Computed values

## Zr4HfN5 (space group R-3m, no. 166), tin-on-zirconium substitution (site 1 of 2), dopant: Sn, 25%
DFT-LDA results
DOS within ~0.4 eV of EF: 0.211 states/eV per atom

## Ti4TaHf3Si8 (space group Pm, no. 6), aluminum-on-silicon substitution (site 8 of 8), dopant: Al, 12.5%
r2SCAN meta-GGA results
DOS within ~0.4 eV of EF: 0.372 states/eV per atom

## CoFe2Mo3B3 (space group Amm2, no. 38)
TPSS results
DOS within ~0.4 eV of EF: 0.604 states/eV per atom
near-EF spin polarization: 6.26 %
largest on-site spin moment: 1.243 μB

## MoWTe4 (space group Pmn2_1, no. 31)
PBE+D3(BJ) results
DOS within ~0.4 eV of EF: 0.334 states/eV per atom

## trinickel silicide (space group R-3m, no. 166), with +1.2% equibiaxial strain applied parallel to (111)
revPBE results
remark: doubtful
DOS within ~0.4 eV of EF: 0.527 states/eV per atom

## Cu2YLaSb4 (space group P4mm, no. 99)
r2SCAN meta-GGA results
DOS within ~0.4 eV of EF: 0.266 states/eV per atom

## bcc indium
PW91 results
DOS within ~0.4 eV of EF: 0.455 states/eV per atom

## Mg2InSn (space group Cmmm), Pb substituting for Mg, 6.25% Pb
DFT (PBE) results
remark: doubtful: the k-mesh, or the interpolation on it, may be too coarse
DOS within ~0.4 eV of EF: 0.420 states/eV per atom

## CuPt-ordered Ga2AsSb, neutral lithium interstitial defect, 52-atom supercell
r2SCAN meta-GGA results
remark: doubtful
DOS within ~0.4 eV of EF: 0.070 states/eV per atom

## Al6YLa (space group P-6m2, no. 187), neutral vacancy on the lanthanum sublattice, 48-atom supercell
DFT (PBEsol) results
DOS within ~0.4 eV of EF: 0.399 states/eV per atom

## YCI, chlorine-on-carbon substitution in a sheet, dopant: Cl, 12.5%
DFT (PBEsol) results
DOS within ~0.4 eV of EF: 0.278 states/eV per atom

## Ni5Pt3PdFe3 (space group Pmmm, no. 47)
DFT (PBE) results
DOS within ~0.4 eV of EF: 0.948 states/eV per atom
near-EF spin polarization: -51.04 %
largest on-site spin moment: 3.055 μB

## WHfO5 (space group Pm, no. 6), nitrogen-on-oxygen substitution (site 3 of 5), (100) biaxial strain ε∥ = +2% (ordered-cell indexing), 10% N
DFT (PBE) results
remark: doubtful
DOS within ~0.4 eV of EF: 0.343 states/eV per atom

## MoNbSe2Te2 (space group P-6m2, no. 187)
rev-vdW-DF2 results
remark: doubtful: the average over energy may be far from the value at the Fermi level itself, and can even change the other way
DOS within ~0.4 eV of EF: 0.503 states/eV per atom

## Cu2FeSSe2 (space group P3m1)
DFT (PBEsol) results
DOS within ~0.4 eV of EF: 0.509 states/eV per atom
near-EF spin polarization: -13.08 %
largest on-site spin moment: 2.564 μB

## Ni2SrAs2 (space group I4/mmm, no. 139), at a (001) biaxial strain of +3%, indices referred to the ordered structure's axes
WC results
DOS within ~0.4 eV of EF: 0.598 states/eV per atom